Calculated properties

* α-cristobalite SiO2(101) with 2.4 OSiMe3 and 2.4 OH per nm², intact adsorbed ZrCl4, coverage 0.61 per nm²: r2SCAN on r2SCAN+rVV10 geometries (remark: one of several forms of this termination) vacuum level with the adsorbate relative to that of the adsorbate-free surface 0.46 eV